First-principles data

With RPBE, we obtain for a bcc elemental iron(001) slab [Im-3m] (5.7 Å thick) (remark: doubtful: it includes the strain energy of another functional's geometry) a surface formation energy of 2.42 J m-2. In experiments on Fe (Im-3m), the mean surface energy is 2 J/m².

With PBE, we obtain for Cs$_{4}$Sb$_{3}$As$_{3}$ [Cm] an average nearest-neighbor distance for arsenic atoms of 2.408 Å.

Calculations on a TiSiGe(110) slab [F222] (8.4 Å thick) with PBEsol yield a work function of 4.07 eV.

Calculations on a Na$_{3}$HF$_{2}$(100) slab [C2/m] (15.1 Å thick) with PBE yield an electron affinity of 0.96 eV.

Calculations on Ba2ScTaS6 [R-3] with WC (remark: doubtful: it includes the strain energy of another functional's geometry) yield a formation energy per atom of -1.87 eV/atom.

With PET-OMat-S+D3(BJ) (machine-learned potential), we obtain for a 2D form of Bi$_{2}$Te$_{2}$Se [R-3m] (2-layer) a cleavage energy of 0.42 J m-2.

With PBE, we obtain for In$_{3}$AgNi [P3m1] a cell volume per atom of 20.7 Å3/atom.

With PBEsol, we obtain for a neutral Si vacancy (site 2 of 8) in TiPt7Si8 [Pm] (32-atom cell) a density of states N(E) averaged over approximately E$_{F}$ ± 0.4 eV of 0.359 states/eV per atom.